crystal & symmetry & method & result \\
\hline
Sc$_{6}$Sn$_{2}$CO & Fm$\bar{3}$m & r2SCAN & elastic constant (C11) 200 GPa; elastic constant (C12) 59.2 GPa; elastic constant (C44) 76.0 GPa \\
defect chalcopyrite CdAl$_{2}$Te$_{4}$ & - & r2SCAN+SOC & valence split off energy 0.81 eV; valence spin splitting 0.00 meV; conduction spin splitting 0.00 meV; conduction spin splitting coefficient α 0.23 eV Å \\
La6MnSn2S14 & P3 & r2SCAN shifted to the HSE06 gap & refractive index at long wavelengths 2.50; electronic permittivity 6.23; refractive index at 589 nm 2.64; birefringence at long wavelengths 0.006; birefringence at 589 nm 0.007; Abbe number 12 \\
PdSiSe$_{3}$ & C2/m & r2SCAN+rVV10 & field gradient Vzz (Si) -1.33 ×10²¹ V/m²; field gradient's asymmetry (Si) 0.09 \\
HfSn & P2$_{1}$3 & r2SCAN & mean Bader basin volume (Hf) 17.6 Å³; mean Bader basin volume (Sn) 27.3 Å³ \\
Mo$_{3}$Se$_{4}$S$_{2}$ & P3m1 & r2SCAN+rVV10 shifted to the HSE06 gap & refractive index at 589 nm (across c) 4.86; refractive index at 589 nm (along c) 3.32 \\
Zr$_{3}$Ni$_{4}$Ge$_{4}$ & Immm & r2SCAN & plasma frequency 1.87 eV; rms Fermi velocity 2.60 ×10⁵ m/s; resistivity times mean free path 48.7 ×10⁻¹⁶ Ω m²; lowest plasma frequency 1.00 eV; highest plasma frequency 2.36 eV; resistivity times mean free path along best axis 34.4 ×10⁻¹⁶ Ω m² \\
FrMoF$_{6}$ & Immm & r2SCAN+U & volume 31.0 Å³ per atom \\
Sb(SO$_{4}$)F$_{3}$ & P2$_{1}$2$_{1}$2$_{1}$ & r2SCAN+rVV10 & formation energy -1.80 eV per atom \\
Ba$_{2}$NiNbO$_{6}$ & Fm$\bar{3}$m & r2SCAN+U & site moments (Ni) 1.38 μB; site moments (Nb) 0.03 μB; site moments (O) -0.08 μB \\
CrNp$_{2}$Cl$_{8}$ & C2/m & r2SCAN+U+rVV10 & volume 25.6 Å³ per atom \\
C$_{18}$H$_{12}$CuKN$_{2}$O$_{2}$ & P$\bar{1}$ & r2SCAN+rVV10 & formation energy -0.14 eV per atom \\